First-principles data

r2SCAN predicts that Sc₂Ni₆C in Fm-3m, #225 has an ω_p of 2.45 eV, a Fermi velocity v_F (rms) of 1.77 ×10⁵ m/s and a ρ·λ of 24.8 ×10⁻¹⁶ Ω m².

r2SCAN predicts that ZrRh₅Zn₂ in I4/mmm, #139 has an ω_p of 4.09 eV, a Fermi velocity v_F (rms) of 4.40 ×10⁵ m/s, a ρ·λ of 13.9 ×10⁻¹⁶ Ω m², a lowest Drude plasma frequency of 3.60 eV, a largest principal plasma frequency of 4.31 eV and a product of bulk resistivity and mean free path (ρ_0λ) along the optimal axis of 13.1 ×10⁻¹⁶ Ω m².

r2SCAN gives Sc₂TiInN in P4/mmm, #123 an ω_p of 2.70 eV, a Fermi velocity v_F (rms) of 3.37 ×10⁵ m/s, a ρ·λ of 22.9 ×10⁻¹⁶ Ω m², a lowest Drude plasma frequency of 2.47 eV, a largest principal plasma frequency of 3.12 eV and a product of bulk resistivity and mean free path (ρ_0λ) along the optimal axis of 18.1 ×10⁻¹⁶ Ω m².

r2SCAN+rVV10 predicts that TiSnTe₂ in R-3m, #166 has an ω_p of 4.04 eV, a Fermi velocity v_F (rms) of 5.38 ×10⁵ m/s, a ρ·λ of 18.6 ×10⁻¹⁶ Ω m², a lowest Drude plasma frequency of 1.41 eV, a largest principal plasma frequency of 4.85 eV and a product of bulk resistivity and mean free path (ρ_0λ) along the optimal axis of 13.4 ×10⁻¹⁶ Ω m².

r2SCAN predicts that Pd2Se3 in Pbcn has an ω_p of 3.25 eV, a Fermi velocity v_F (rms) of 3.97 ×10⁵ m/s, a ρ·λ of 19.8 ×10⁻¹⁶ Ω m², a lowest Drude plasma frequency of 3.03 eV, a largest principal plasma frequency of 3.45 eV and a product of bulk resistivity and mean free path (ρ_0λ) along the optimal axis of 17.3 ×10⁻¹⁶ Ω m².

r2SCAN predicts that Yb₅Ge₃ in P6₃/mcm, #193 has an ω_p of 0.80 eV, a Fermi velocity v_F (rms) of 0.43 ×10⁵ m/s, a ρ·λ of 62.9 ×10⁻¹⁶ Ω m², a lowest Drude plasma frequency of 0.63 eV, a largest principal plasma frequency of 1.07 eV and a product of bulk resistivity and mean free path (ρ_0λ) along the optimal axis of 46.7 ×10⁻¹⁶ Ω m².

r2SCAN predicts that Sc₃Au₄ in I4/mmm, #139 has an ω_p of 3.66 eV, a Fermi velocity v_F (rms) of 4.91 ×10⁵ m/s, a ρ·λ of 19.2 ×10⁻¹⁶ Ω m², a lowest Drude plasma frequency of 2.84 eV, a largest principal plasma frequency of 4.00 eV and a product of bulk resistivity and mean free path (ρ_0λ) along the optimal axis of 16.0 ×10⁻¹⁶ Ω m².

r2SCAN predicts that ZrNiSiP in P4/nmm, #129 has an ω_p of 3.49 eV, a Fermi velocity v_F (rms) of 3.17 ×10⁵ m/s, a ρ·λ of 17.9 ×10⁻¹⁶ Ω m², a lowest Drude plasma frequency of 2.08 eV, a largest principal plasma frequency of 4.02 eV and a product of bulk resistivity and mean free path (ρ_0λ) along the optimal axis of 13.7 ×10⁻¹⁶ Ω m².

r2SCAN predicts that Hf3TaAl8 in R3m has an ω_p of 3.53 eV, a Fermi velocity v_F (rms) of 4.20 ×10⁵ m/s, a ρ·λ of 18.5 ×10⁻¹⁶ Ω m², a lowest Drude plasma frequency of 3.46 eV, a largest principal plasma frequency of 3.66 eV and a product of bulk resistivity and mean free path (ρ_0λ) along the optimal axis of 17.6 ×10⁻¹⁶ Ω m².

r2SCAN predicts that CaAu₈In₃ in R3m, #160 has an ω_p of 4.54 eV, a Fermi velocity v_F (rms) of 5.33 ×10⁵ m/s, a ρ·λ of 14.8 ×10⁻¹⁶ Ω m², a lowest Drude plasma frequency of 4.46 eV, a largest principal plasma frequency of 4.59 eV and a product of bulk resistivity and mean free path (ρ_0λ) along the optimal axis of 14.3 ×10⁻¹⁶ Ω m².

r2SCAN predicts that Y2PdZn3Ga4 in P-4m2 has an ω_p of 5.16 eV, a Fermi velocity v_F (rms) of 6.99 ×10⁵ m/s, a ρ·λ of 13.9 ×10⁻¹⁶ Ω m², a lowest Drude plasma frequency of 4.90 eV, a largest principal plasma frequency of 5.29 eV and a product of bulk resistivity and mean free path (ρ_0λ) along the optimal axis of 13.3 ×10⁻¹⁶ Ω m².

r2SCAN gives Pd₂Ag₅ in C2/c, #15 an ω_p of 6.16 eV, a Fermi velocity v_F (rms) of 9.34 ×10⁵ m/s, a ρ·λ of 12.8 ×10⁻¹⁶ Ω m², a lowest Drude plasma frequency of 5.66 eV, a largest principal plasma frequency of 6.70 eV and a product of bulk resistivity and mean free path (ρ_0λ) along the optimal axis of 11.6 ×10⁻¹⁶ Ω m².

r2SCAN gives TmPt2 in Fd-3m an ω_p of 3.97 eV, a Fermi velocity v_F (rms) of 4.50 ×10⁵ m/s and a ρ·λ of 15.1 ×10⁻¹⁶ Ω m².

r2SCAN predicts that VRh₄Zn₂Ge in P4/mmm, #123 has an ω_p of 2.17 eV, a Fermi velocity v_F (rms) of 2.98 ×10⁵ m/s, a ρ·λ of 34.1 ×10⁻¹⁶ Ω m², a lowest Drude plasma frequency of 2.07 eV, a largest principal plasma frequency of 2.22 eV and a product of bulk resistivity and mean free path (ρ_0λ) along the optimal axis of 33.1 ×10⁻¹⁶ Ω m².

r2SCAN predicts that Nb₈PdSi₂Sb₄ in I-42m, #121 has an ω_p of 3.05 eV, a Fermi velocity v_F (rms) of 3.61 ×10⁵ m/s, a ρ·λ of 20.4 ×10⁻¹⁶ Ω m², a lowest Drude plasma frequency of 2.91 eV, a largest principal plasma frequency of 3.12 eV and a product of bulk resistivity and mean free path (ρ_0λ) along the optimal axis of 20.1 ×10⁻¹⁶ Ω m².

r2SCAN gives SrMgAu₁₀ in Pmmm, #47 an ω_p of 5.29 eV, a Fermi velocity v_F (rms) of 9.07 ×10⁵ m/s, a ρ·λ of 16.8 ×10⁻¹⁶ Ω m², a lowest Drude plasma frequency of 4.32 eV, a largest principal plasma frequency of 6.32 eV and a product of bulk resistivity and mean free path (ρ_0λ) along the optimal axis of 12.7 ×10⁻¹⁶ Ω m².

r2SCAN gives LaAu₄Sb in F-43m, #216 an ω_p of 1.38 eV, a Fermi velocity v_F (rms) of 3.16 ×10⁵ m/s and a ρ·λ of 84.1 ×10⁻¹⁶ Ω m².

r2SCAN predicts that TiMn₂Ir₃ in Cmmm, #65 has an ω_p of 2.59 eV, a Fermi velocity v_F (rms) of 3.25 ×10⁵ m/s, a ρ·λ of 27.2 ×10⁻¹⁶ Ω m², a lowest Drude plasma frequency of 2.46 eV, a largest principal plasma frequency of 2.83 eV and a product of bulk resistivity and mean free path (ρ_0λ) along the optimal axis of 23.8 ×10⁻¹⁶ Ω m².

r2SCAN predicts that La₂Ir₄Ga₃Ge in P-4m2, #115 has an ω_p of 3.66 eV, a Fermi velocity v_F (rms) of 4.20 ×10⁵ m/s, a ρ·λ of 16.7 ×10⁻¹⁶ Ω m², a lowest Drude plasma frequency of 2.59 eV, a largest principal plasma frequency of 4.09 eV and a product of bulk resistivity and mean free path (ρ_0λ) along the optimal axis of 13.6 ×10⁻¹⁶ Ω m².

r2SCAN gives Y₂IrIn₈ in P4/mmm, #123 an ω_p of 4.77 eV, a Fermi velocity v_F (rms) of 7.64 ×10⁵ m/s, a ρ·λ of 17.4 ×10⁻¹⁶ Ω m², a lowest Drude plasma frequency of 3.52 eV, a largest principal plasma frequency of 5.29 eV and a product of bulk resistivity and mean free path (ρ_0λ) along the optimal axis of 14.5 ×10⁻¹⁶ Ω m².

r2SCAN predicts that ScHf₂Pd₄Si₄ in Immm, #71 has an ω_p of 2.52 eV, a Fermi velocity v_F (rms) of 2.90 ×10⁵ m/s, a ρ·λ of 27.2 ×10⁻¹⁶ Ω m², a lowest Drude plasma frequency of 1.98 eV, a largest principal plasma frequency of 3.14 eV and a product of bulk resistivity and mean free path (ρ_0λ) along the optimal axis of 20.2 ×10⁻¹⁶ Ω m².

r2SCAN gives Tm₃Fe₄Ge₄ in Immm, #71 an ω_p of 1.72 eV, a Fermi velocity v_F (rms) of 1.84 ×10⁵ m/s, a ρ·λ of 33.8 ×10⁻¹⁶ Ω m², a lowest Drude plasma frequency of 1.36 eV, a largest principal plasma frequency of 2.04 eV and a product of bulk resistivity and mean free path (ρ_0λ) along the optimal axis of 26.4 ×10⁻¹⁶ Ω m².

r2SCAN predicts that BaSrAuGeSi₂ in Fmmm, #69 has an ω_p of 1.60 eV, a Fermi velocity v_F (rms) of 4.56 ×10⁵ m/s, a ρ·λ of 88.6 ×10⁻¹⁶ Ω m², a lowest Drude plasma frequency of 1.22 eV, a largest principal plasma frequency of 1.85 eV and a product of bulk resistivity and mean free path (ρ_0λ) along the optimal axis of 69.7 ×10⁻¹⁶ Ω m².

r2SCAN gives Fe2Co in Cmmm an ω_p of 6.39 eV, a Fermi velocity v_F (rms) of 7.08 ×10⁵ m/s, a ρ·λ of 10.2 ×10⁻¹⁶ Ω m², a lowest Drude plasma frequency of 6.31 eV, a largest principal plasma frequency of 6.45 eV and a product of bulk resistivity and mean free path (ρ_0λ) along the optimal axis of 9.89 ×10⁻¹⁶ Ω m².